formula  symmetry  system  theory  remark  result
HfWAl  #187  -  DFT-PBEsol  doubtful: the cell is unstable against strain in DFT  stiffness matrix element C11 287.9 GPa; stiffness matrix element C12 146.7 GPa; stiffness matrix element C13 41.77 GPa; stiffness matrix element C33 392.0 GPa; stiffness matrix element C44 -17.46 GPa
GaScO3  P3m1  -  DFT-PBEsol  doubtful: the cell is unstable against strain in DFT  stiffness matrix element C11 175.3 GPa; stiffness matrix element C12 283.3 GPa; stiffness matrix element C13 61.33 GPa; stiffness matrix element C33 41.47 GPa; stiffness matrix element C44 34.33 GPa
OsCo  Pm-3m  on the lattice of FeCo  PET-OMat-S (machine-learned potential)  -  stiffness matrix element C11 391.8 GPa; stiffness matrix element C12 494.0 GPa; stiffness matrix element C44 280.2 GPa
ZnLiAl  #99  -  PET-MAD-S 1.6 (machine-learned potential)  doubtful: the cell is unstable against strain in DFT  stiffness matrix element C11 82.61 GPa; stiffness matrix element C12 45.18 GPa; stiffness matrix element C13 17.45 GPa; stiffness matrix element C33 102.5 GPa; stiffness matrix element C44 -14.78 GPa
LiScFe₂O₄  #123  -  PET-OMat-S (machine-learned potential)  -  stiffness matrix element C11 290.2 GPa; stiffness matrix element C12 167.6 GPa; stiffness matrix element C13 5.72 GPa; stiffness matrix element C33 134.7 GPa; stiffness matrix element C44 -395.4 GPa
TaGe  #216  -  PET-OMAD-S (machine-learned potential)  -  stiffness matrix element C11 113.8 GPa; stiffness matrix element C12 94.11 GPa; stiffness matrix element C44 -0.72 GPa
CaCdNi4O8  F-43m  -  CHGNet 0.3.0 (machine-learned potential)  -  stiffness matrix element C11 -0.05 GPa; stiffness matrix element C12 158.9 GPa; stiffness matrix element C44 31.53 GPa
GaYAs₂  #156  -  MACE-MPA-0 (machine-learned potential)  -  stiffness matrix element C11 63.28 GPa; stiffness matrix element C12 29.28 GPa; stiffness matrix element C13 43.47 GPa; stiffness matrix element C33 104.8 GPa; stiffness matrix element C44 -1.28 GPa
SrPbTi₂O₆  #107  -  MACE-MPA-0 (machine-learned potential)  -  stiffness matrix element C11 279.9 GPa; stiffness matrix element C12 75.43 GPa; stiffness matrix element C13 71.92 GPa; stiffness matrix element C33 79.41 GPa; stiffness matrix element C44 -2.84 GPa
Ag2PtGa  F-43m  -  SevenNet-0 (machine-learned potential)  -  stiffness matrix element C11 113.3 GPa; stiffness matrix element C12 124.2 GPa; stiffness matrix element C44 2.59 GPa
MnRhCd2  Fm-3m  -  DFT-PBE  doubtful: the cell is unstable against strain in DFT  stiffness matrix element C11 88.16 GPa; stiffness matrix element C12 114.3 GPa; stiffness matrix element C44 84.29 GPa
MgZrO3  P4mm  -  PBE+D3(BJ)  doubtful: the cell is unstable against strain in DFT  stiffness matrix element C11 168.1 GPa; stiffness matrix element C12 28.56 GPa; stiffness matrix element C13 57.66 GPa; stiffness matrix element C33 56.54 GPa; stiffness matrix element C44 -1676 GPa
KGaSe₂  #122  -  PET-OMat-S (machine-learned potential)  -  stiffness matrix element C11 55.29 GPa; stiffness matrix element C12 18.86 GPa; stiffness matrix element C13 17.78 GPa; stiffness matrix element C33 21.11 GPa; stiffness matrix element C44 12.93 GPa
ScAlO₃ (scandium aluminate)  #167  -  DFT (r2SCAN)  doubtful: the cell is unstable against strain in DFT  stiffness matrix element C11 211.2 GPa; stiffness matrix element C12 419.2 GPa; stiffness matrix element C13 92.88 GPa; stiffness matrix element C33 339.9 GPa; stiffness matrix element C44 112.0 GPa
Na₂O (sodium oxide)  #224  fixed Ag₂O cell  PET-OMAD-S (machine-learned potential)  -  stiffness matrix element C11 63.18 GPa; stiffness matrix element C12 64.00 GPa; stiffness matrix element C44 29.09 GPa
ZrSi₆C₅Ge₂  #160  -  PET-OMAD-S (machine-learned potential)  -  stiffness matrix element C11 167.9 GPa; stiffness matrix element C12 103.7 GPa; stiffness matrix element C13 45.49 GPa; stiffness matrix element C33 174.0 GPa; stiffness matrix element C44 -126.7 GPa
Pt₂P  #225  -  DFT (LDA)  doubtful: the cell is unstable against strain in DFT  stiffness matrix element C11 133.7 GPa; stiffness matrix element C12 277.4 GPa; stiffness matrix element C44 33.68 GPa
ZnSnO₂  #99  -  DFT (LDA)  doubtful: the cell is unstable against strain in DFT  stiffness matrix element C11 106.9 GPa; stiffness matrix element C12 101.1 GPa; stiffness matrix element C13 20.42 GPa; stiffness matrix element C33 30.14 GPa; stiffness matrix element C44 -5.61 GPa
ZrTiIr4  F-43m  -  PET-OMAD-S (machine-learned potential)  -  stiffness matrix element C11 378.1 GPa; stiffness matrix element C12 205.3 GPa; stiffness matrix element C44 -1.76 GPa
SbAl2NP2  I-4m2  -  PET-OMAD-S (machine-learned potential)  -  stiffness matrix element C11 124.3 GPa; stiffness matrix element C12 49.91 GPa; stiffness matrix element C13 79.75 GPa; stiffness matrix element C33 120.7 GPa; stiffness matrix element C44 -219.4 GPa
ThRu₂Pb₂  #139  -  PET-OMat-S (machine-learned potential)  doubtful: the cell is unstable against strain in DFT  stiffness matrix element C11 90.38 GPa; stiffness matrix element C12 137.1 GPa; stiffness matrix element C13 101.3 GPa; stiffness matrix element C33 164.2 GPa; stiffness matrix element C44 14.12 GPa
PtCu5Al2  R-3m  -  PET-OMAD-S (machine-learned potential)  -  stiffness matrix element C11 247.7 GPa; stiffness matrix element C12 122.6 GPa; stiffness matrix element C13 87.59 GPa; stiffness matrix element C33 288.7 GPa; stiffness matrix element C44 29.75 GPa
Ti₂GeSi  #123  -  MACE-MPA-0 (machine-learned potential)  -  stiffness matrix element C11 199.1 GPa; stiffness matrix element C12 88.36 GPa; stiffness matrix element C13 126.2 GPa; stiffness matrix element C33 272.3 GPa; stiffness matrix element C44 48.78 GPa
AsGa₂AlSb₄  #115  -  PET-OMAD-S (machine-learned potential)  -  stiffness matrix element C11 65.67 GPa; stiffness matrix element C12 35.57 GPa; stiffness matrix element C13 40.88 GPa; stiffness matrix element C33 49.84 GPa; stiffness matrix element C44 -135.3 GPa
AgIn₂Ge₂  #141  -  PET-OMAD-S (machine-learned potential)  -  stiffness matrix element C11 58.67 GPa; stiffness matrix element C12 60.99 GPa; stiffness matrix element C13 59.14 GPa; stiffness matrix element C33 61.41 GPa; stiffness matrix element C44 -101.7 GPa
NiFe  #221  -  DFT-PBEsol  doubtful: the cell is unstable against strain in DFT  stiffness matrix element C11 123.3 GPa; stiffness matrix element C12 233.1 GPa; stiffness matrix element C44 98.76 GPa
NaCl-type vanadium monohydride  -  -  DFT-PBEsol  doubtful: the cell is unstable against strain in DFT  stiffness matrix element C11 202.2 GPa; stiffness matrix element C12 221.9 GPa; stiffness matrix element C44 -28.97 GPa
WFeCo₃Cu₃  #115  -  EAM (force field)  -  stiffness matrix element C11 136.7 GPa; stiffness matrix element C12 188.2 GPa; stiffness matrix element C13 129.0 GPa; stiffness matrix element C33 156.3 GPa; stiffness matrix element C44 84.55 GPa
Cu₂S (copper(I) sulfide)  #224  -  DFT-PBEsol  -  stiffness matrix element C11 75.98 GPa; stiffness matrix element C12 74.62 GPa; stiffness matrix element C44 -0.31 GPa
α-cristobalite germanium dioxide  #92  -  DFT-PBEsol  doubtful  stiffness matrix element C11 42.08 GPa
B1-molybdenum mononitride  -  -  PET-MAD-S 1.6 (machine-learned potential)  doubtful: the cell is unstable against strain in DFT  stiffness matrix element C11 516.5 GPa; stiffness matrix element C12 156.0 GPa; stiffness matrix element C44 -53.47 GPa
CdPbO₂  #99  -  MACE-MPA-0+D3(BJ) (machine-learned potential)  -  stiffness matrix element C11 80.33 GPa; stiffness matrix element C12 85.48 GPa; stiffness matrix element C13 21.73 GPa; stiffness matrix element C33 22.58 GPa; stiffness matrix element C44 9.84 GPa